First-principles data

| Compound | System | Theory | Remark | Fluorine–molybdenum bond length [angstrom] | Height relative to the topmost heavy atom of the surface before adsorption [angstrom] |
|---|---|---|---|---|---|
| clean Cu(111) | F atom (in F5Mo; bonded to Mo) of the adsorbed product of the step MoF6 → MoF5* + F*, 1.14 nm⁻² coverage | r²SCAN+rVV10 | may be in another magnetic state; the product may have lower forms | 1.85 | 3.9 |